First-principles data

Compound & Symmetry & Case & Functional & Remark & Formation energy [eV] \\
\hline
Zn6S2Se3Te & P-4m2 & neutral Se vacancy (site 2 of 2), 24-atom cell, from the pure elements & AM05 & doubtful: it includes the strain energy of another functional's geometry & 3.6 \\
Rb2CrH5 (rubidium chromium hydride) & P4/mmm & neutral Rb vacancy defect, 32-atom cell, from the pure elements & TM & not the ground state; doubtful: it includes the strain energy of another functional's geometry & 3.5 \\
In8P5Sb3 & Cm & neutral Sb on the P site (site 1 of 5), 32-atom cell, from the pure elements & PBEsol & - & 0.5 \\
Y3Pt2Zn9 intermetallic & C2/m & neutral Y vacancy defect (next to 4 Pt and 12 Zn), 28-atom cell, from the pure elements & PET-OMat-S (machine-learned potential) & - & 2.6 \\
SrPb2SnTe4 & P4/mmm & neutral Sr vacancy, 32-atom cell, from the pure elements & HSE06 & doubtful: it includes the strain energy of another functional's geometry & 5.3 \\
YCuAl2 & C2/m & neutral Al vacancy, 36-atom cell, from the pure elements & MACE-MPA-0 (machine-learned potential) & - & 1.8 \\
Al2In5P4Sb3 & Cm & neutral Sb on the In site (site 1 of 5), 42-atom cell, from the pure elements & HSE06 & doubtful: it includes the strain energy of another functional's geometry & 1.7 \\
Cd5Zn3S8 (cadmium zinc sulfide) & P3m1 & neutral Zn vacancy defect (site 2 of 3), 48-atom cell, from the pure elements & LDA & doubtful: it includes the strain energy of another functional's geometry & 4.2 \\
Au4CuInSn6 & P1 & neutral Sn vacancy (next to 3 Au and 1 Cu), 24-atom cell, from the pure elements & SevenNet-l3i5 (machine-learned potential) & - & 0.3 \\
Ti6RuCu5 intermetallic & Cm & neutral Ru on the Cu site (site 3 of 3), 36-atom cell, from the pure elements & MACE-MPA-0 (machine-learned potential) & - & -0.5 \\
Hf6MnZn5 & Immm & neutral Hf vacancy (next to 6 Hf, 1 Mn and 7 Zn), 24-atom cell, from the pure elements & PBEsol & - & 2.1 \\
TaMoSe4 & - & neutral Mo-on-Ta antisite in a sheet, 36-atom cell, from the pure elements & PET-OMat-S (machine-learned potential) & - & 0.3 \\